According to r²SCAN on HSE06 geometries, a Zr dopant on an Al site (Zr_Al) in 2H-AlN (charge -1, spin 1, about C3v symmetry, nucleus: Al with 4 N at 1.85 to 1.92 Å, 3.35 Å from the atom with the most spin, mean of 3 alike) (remark: the isotropic part lacks core polarization) has a ²⁷Al Fermi contact coupling A_iso of 4.09 MHz and an axial part b of the aluminum-27 hyperfine interaction (A∥ = A_iso + 2b) of 0.25 MHz.